First-principles data

Formula & Symmetry & System & Method & Result \\
\hline
tetragonal RuNiAl$_2$ & P4/mmm, #123 & +0.8% biaxial strain in the (001) plane & LAK & density of states within about 0.2 eV of the Fermi energy 0.319 states/eV per atom; ⟨v$_F$⟩ 5.709 10⁵ m/s; E(ε) − E(0) 1.824 meV/atom; average in-plane stress (σ$_{xx}$ + σ$_{yy}$)/2 (tensile > 0) 2.743 GPa \\
tetragonal HgCd$_2$SeTe$_2$ & I$\bar{4}$m2, #119 & - & PBE & atomic volume 34.2 Å3/atom \\